Computed values

| Compound | Symmetry | System | Theory | Remark | Result |
|---|---|---|---|---|---|
| CsCl-type MgTl | - | -0.75% biaxial strain in the (001) plane | DFT (PBEsol) | doubtful | E(ε) − E(0) 0.597 meV atom⁻¹ |
| Mg2CdIn2SiO8 | Cm | +1.6% biaxial strain in the (001) plane | DFT (PBE) | - | E(ε) − E(0) 3.683 meV atom⁻¹; average in-plane stress (σ$_{xx}$ + σ$_{yy}$)/2 (tensile > 0) 3.093 GPa |
| B20 manganese monosilicide | P2$_{1}$3, no. 198 | +1.6% uniaxial strain along [111] | AM05 | doubtful | E(ε) − E(0) 3.285 meV atom⁻¹; tension-positive uniaxial stress 5.910 GPa |
| MgZn$_{5}$O$_{6}$ | P3m1, no. 156 | -1% biaxial strain in the (0001) plane | DFT (PBEsol) | - | E(ε) − E(0) 1.722 meV atom⁻¹; average in-plane stress (σ$_{xx}$ + σ$_{yy}$)/2 (tensile > 0) -2.183 GPa |
| Sn9Si7 | Cm | +2.4% biaxial strain in the (001) plane | MACE-MPA-0+D3(BJ) (machine-learned potential) | - | E(ε) − E(0) 6.794 meV atom⁻¹; average in-plane stress (σ$_{xx}$ + σ$_{yy}$)/2 (tensile > 0) 1.622 GPa |
| CdSb | Pbca | +0.5% biaxial strain in the (001) plane | DFT (PBE) | - | E(ε) − E(0) 0.325 meV atom⁻¹; average in-plane stress (σ$_{xx}$ + σ$_{yy}$)/2 (tensile > 0) 0.349 GPa |
| PdAu | R$\bar{3}$m, no. 166 | +0.8% biaxial strain in the (0001) plane | PET-MAD-S 1.6 (machine-learned potential) | - | E(ε) − E(0) 1.111 meV atom⁻¹; average in-plane stress (σ$_{xx}$ + σ$_{yy}$)/2 (tensile > 0) 1.360 GPa |
| Pd$_{5}$NiGe$_{3}$ | Amm2, no. 38 | -2.4% biaxial strain in the (001) plane | SevenNet-l3i5 (machine-learned potential) | - | E(ε) − E(0) 6.746 meV atom⁻¹; average in-plane stress (σ$_{xx}$ + σ$_{yy}$)/2 (tensile > 0) -2.993 GPa |